DFT results

With HSE06 + SOC, we obtain for In0.5Al0.5P/In0.5Ga0.5P on GaAs(001) a barrier height for electrons going from In0.5Al0.5P to In0.5Ga0.5P of 0.0129 eV, a barrier height for holes going from In0.5Al0.5P to In0.5Ga0.5P of -0.272 eV, a calculated E_g(In0.5Al0.5P) of 2.20 eV and a calculated E_g(In0.5Ga0.5P) of 1.94 eV.
With r2SCAN+rVV10 with HSE06 band edges, we obtain for tetragonal BaSrTi2O6(100) [perovskite (110)] on cubic CaF2(110) a barrier height for holes going from BaSrTi2O6 to CaF2 of 3.90 eV and a barrier height for electrons going from CaF2 to BaSrTi2O6 of -2.29 eV.